According to HSE06+D3(BJ), Ca2PbBr6 (C2/m) (+2.4% biaxial strain in the (001) plane) has a lowest optical phonon at the zone centre (negative if imaginary) of 11.30 cm⁻¹.
According to HISS, SnCdGeO5 (C2/c) has a lowest optical phonon at the zone centre (negative if imaginary) of -30.65 cm⁻¹.
At the DFT (PBEsol) level, Cr2AgScO8 (I-4m2) shows a lowest optical phonon at the zone centre (negative if imaginary) of 60.77 cm⁻¹.
According to DFT (PBEsol), Ga2ScN3 (Imm2) has a lowest optical phonon at the zone centre (negative if imaginary) of 161.8 cm⁻¹, a mean electronic relative permittivity of 6.388 and a long-wavelength refractive index (mean over directions) of 2.527.